## CrHf$_{4}$ (I4/m, No. 87), at the lattice parameters of Ta$_{4}$Cr
HSEsol results
density of states within about 0.2 eV of the Fermi energy: 0.750 states/eV per atom

## Sc$_{3}$C$_{2}$ (P$\bar{3}$m1, No. 164), P = 5 GPa
MS1 results
density of states within about 0.2 eV of the Fermi energy: 0.667 states/eV per atom

## TiZrGe (I4/mmm), on the lattice of TiVGe
PBEsol results
density of states within about 0.2 eV of the Fermi energy: 0.440 states/eV per atom
orientationally averaged unscreened plasma frequency: 4.822 eV
intraband plasma energy for polarisation parallel to the basal plane: 5.315 eV
bare c-axis plasma frequency ω$_{p}$,c: 3.642 eV
mean ρ$_{0}$ × λ over crystal directions: 12.41 10⁻¹⁶ Ω m²
ab-plane ρ × λ: 10.77 10⁻¹⁶ Ω m²

## Sc$_{2}$MgC (R$\bar{3}$m, No. 166)
PBEsol results
density of states within about 0.2 eV of the Fermi energy: 0.781 states/eV per atom
average Fermi velocity: 2.652 10⁵ m/s
G$_{H}$: 39.63 GPa
Young's modulus (Voigt–Reuss–Hill average): 99.03 GPa
elastic constant C$_{11}$: 159.4 GPa
elastic constant C$_{12}$: 47.50 GPa

## Ru$_{2}$Ta (P$\bar{6}$m2, No. 187)
WC results
density of states within about 0.2 eV of the Fermi energy: 1.016 states/eV per atom

## InAu$_{4}$Sc (Cmmm, No. 65), at the lattice parameters of YAu$_{4}$In
HSE06 results
density of states within about 0.2 eV of the Fermi energy: 0.280 states/eV per atom

## ZrVS$_{3}$Se (Cm, No. 8)
LDA results
density of states within about 0.2 eV of the Fermi energy: 0.597 states/eV per atom
spin polarisation near the Fermi level: 77.89 %
largest single-site spin moment (m$_{max}$): 0.928 μB

## Ni$_{4}$PdSc (F$\bar{4}$3m, No. 216), -1.5% [110] uniaxial strain
SG4 results
density of states within about 0.2 eV of the Fermi energy: 1.152 states/eV per atom
energy relative to the unstrained structure: 2.211 meV per atom
uniaxial stress (+ tensile, − compressive): -3.724 GPa

## MgAu₂ZnSn (P3m1, trigonal), using the MgAu₂ZnAl cell parameters
r2SCAN results
density of states within about 0.2 eV of the Fermi energy: 0.159 states/eV per atom

## NbMoVS$_{6}$ (Cm, No. 8), +2% (001) biaxial strain, out-of-plane dimension fixed
MGGAC results
density of states within about 0.2 eV of the Fermi energy: 0.409 states/eV per atom

## Ta2Si3C5 (P3m1), -2.25% uniaxial strain along [0001], other dimensions held
rSCAN results
density of states within about 0.2 eV of the Fermi energy: 0.264 states/eV per atom

## Ga$_{2}$InAsSb$_{2}$ (P3m1, No. 156), -1.5% equibiaxial strain in (10$\bar{1}$0)
PBEsol results
density of states within about 0.2 eV of the Fermi energy: 0.073 states/eV per atom
energy relative to the unstrained structure: 3.927 meV per atom
mean biaxial stress (tension positive): -1.503 GPa